Computed values

crystal	case	theory	remark	result
amorphous Zr55Si36Hf9 oxide	-	r2SCAN	a learned potential made the glass	total dielectric constant (electronic + ionic) 13.404
amorphous B56Si44 oxide	-	r²SCAN+rVV10	a learned potential made the glass	mean Z*_B 2.22 e; mean Z*_O -1.56 e; mean Z*_Si 3.27 e
amorphous titanium lead oxide (Ti0.83Pb0.17O1.83)	-	r²SCAN+rVV10	a learned potential made the glass; this method failed its lab check; its conductivities tend to be low	κ_AF at 100 K 0.433 W/(m·K); κ_AF at 150 K 0.638 W/(m·K); κ_AF at 200 K 0.786 W/(m·K); κ_AF at 250 K 0.891 W/(m·K); κ_AF at 400 K 1.06 W/(m·K); κ_AF at 500 K 1.11 W/(m·K)
amorphous silicon aluminum oxide (Al/(Si+Al) = 0.25)	-	r²SCAN+rVV10	a learned potential made the glass	density ρ 2.30 g/cc
a-Si-W (44 at.% W, balance Si)	-	r2SCAN	a learned potential made the glass; this method failed its lab check	κ_tot at 100 K 1.28 W/(m·K); κ_tot at 150 K 1.81 W/(m·K); κ_tot at 200 K 2.30 W/(m·K); κ_tot at 250 K 2.79 W/(m·K); κ_tot at 400 K 4.26 W/(m·K); κ_tot at 500 K 5.28 W/(m·K)
amorphous silicon magnesium titanium oxide (Mg/(Si+Mg+Ti) = 0.18, Ti/(Si+Mg+Ti) = 0.08)	-	r²SCAN with HSE06's shift	a learned potential made the glass	computed Tauc optical gap 4.957 eV; refractive index (633 nm) 1.547
Hf7Cu3 amorphous alloy	-	r2SCAN	a learned potential made the glass	harmonic phonon specific heat at 100 K 0.134 J/g·K; harmonic phonon specific heat at 150 K 0.153 J/g·K; harmonic phonon specific heat at 200 K 0.161 J/g·K; harmonic phonon specific heat at 250 K 0.165 J/g·K; harmonic phonon specific heat at 300 K 0.168 J/g·K; harmonic phonon specific heat at 400 K 0.170 J/g·K
amorphous Zr63Al37 oxide	-	r²SCAN with HSE06's shift	a learned potential made the glass	computed Tauc optical gap 5.350 eV; refractive index (633 nm) 2.020
amorphous InGaZnO4	P on Ga's site, mean over sites	r2SCAN	the same calculation in HSE06 failed its lab check; a learned potential made the glass; only 3 of 6 sites gave a value	(2+/0) charge transition level above the VBM 2.08 eV
amorphous hafnium scandium lanthanum oxide (Sc/(Hf+Sc+La) = 0.35, La/(Hf+Sc+La) = 0.16)	-	r²SCAN+rVV10	a learned potential made the glass	electronic contribution to the dielectric constant 4.31; static dielectric constant (electronic + ionic) 21.3
amorphous Si2N2O	Mn on Si's site, mean over sites	HSE06	this method failed its lab check in oxides; a learned potential made the glass	defect U_eff, charge state -1 1.73 eV
amorphous Sb33Ge31Se36	-	r²SCAN+rVV10	a learned potential made the glass	harmonic phonon specific heat at 500 K 0.270 J/g·K; harmonic phonon specific heat at 600 K 0.271 J/g·K
a-Te-S-Se-As (26 at.% S, 26 at.% Se and 15 at.% As, balance Te)	-	r²SCAN with HSE06's shift	a learned potential made the glass	refractive index (1550 nm) 3.595
a-IGTO (Sn:Ga:In = 71:15:14)	-	r²SCAN+rVV10	a learned potential made the glass	harmonic phonon specific heat at 500 K 0.452 J/g·K; harmonic phonon specific heat at 600 K 0.467 J/g·K
amorphous titanium silicon tantalum oxide (Si/(Ti+Si+Ta) = 0.35, Ta/(Ti+Si+Ta) = 0.14)	-	r²SCAN+rVV10	a learned potential made the glass	harmonic phonon specific heat at 500 K 0.694 J/g·K; harmonic phonon specific heat at 600 K 0.728 J/g·K
a-SiBON (36.8 at.% Si, 3.2 at.% B, 23.4 at.% O and 36.6 at.% N)	-	r²SCAN+rVV10	a learned potential made the glass	density ρ 2.822 g/cc; E-modulus 183.444 GPa; average cation coordination number 3.946; average nearest-neighbor bond length 1.688 angstrom; E_form -1.672 eV per atom
amorphous Zr-doped SiO2 (10 cation % Zr)	-	r²SCAN+rVV10	a learned potential made the glass; the cells have voids	density ρ 2.49 g/cc
amorphous Si71Y29 oxynitride with 39% N	-	r²SCAN+rVV10	a learned potential made the glass	harmonic phonon specific heat at 100 K 0.201 J/g·K; harmonic phonon specific heat at 150 K 0.321 J/g·K; harmonic phonon specific heat at 200 K 0.423 J/g·K; harmonic phonon specific heat at 250 K 0.508 J/g·K; harmonic phonon specific heat at 300 K 0.577 J/g·K; harmonic phonon specific heat at 400 K 0.679 J/g·K
amorphous zinc silicon oxide (Si/(Zn+Si) = 0.26)	-	r²SCAN+rVV10	a learned potential made the glass; this method failed its lab check; its conductivities tend to be low	κ_AF at 600 K 0.739 W/(m·K)
amorphous tantalum lanthanum oxide (La/(Ta+La) = 0.38)	-	r²SCAN+rVV10	a learned potential made the glass	Cahill-Watson-Pohl minimum thermal conductivity at T = 300 K 0.74 W/(m·K); high-temperature limit of the Cahill-Pohl minimum thermal conductivity 0.80 W/(m·K); longitudinal sound velocity 4.15 km s⁻¹; v_T 2.13 km s⁻¹
amorphous aluminum lanthanum hafnium oxide (La/(Al+La+Hf) = 0.38, Hf/(Al+La+Hf) = 0.16)	-	r²SCAN+rVV10	a learned potential made the glass; this method failed its lab check; its conductivities tend to be low	κ_AF at 600 K 0.895 W/(m·K)
a-Se-Sn (7 at.% Sn, balance Se)	-	r²SCAN+rVV10	a learned potential made the glass; this method failed its lab check; its conductivities tend to be low	κ_AF at 100 K 0.122 W/(m·K); κ_AF at 150 K 0.128 W/(m·K); κ_AF at 200 K 0.130 W/(m·K); κ_AF at 250 K 0.131 W/(m·K); κ_AF at 400 K 0.132 W/(m·K); κ_AF at 500 K 0.133 W/(m·K)
a-AlHfON (36 at.% Al, 7.4 at.% Hf, 32.3 at.% O and 24.3 at.% N)	-	r²SCAN+rVV10	a learned potential made the glass	density ρ 4.57 g/cc
Ni-P-Pt-Au amorphous alloy (25 at.% P, 16 at.% Pt and 15 at.% Au, balance Ni)	-	r2SCAN	a learned potential made the glass	density ρ 11.7 g/cc